Computed values

PBEsol predicts that germanium-site silicon (6-fold site) in Cs2Ge3Te5 in C2/m (1 in 9) has a theoretical E_gap (HOMO-LUMO) of 0.000 eV. HSE06 predicts that Ge3Bi11SeTe21 in P31m has a theoretical E_gap (HOMO-LUMO) of 0.334 eV and a largest local spin magnetic moment μ_spin of 0.159 μB.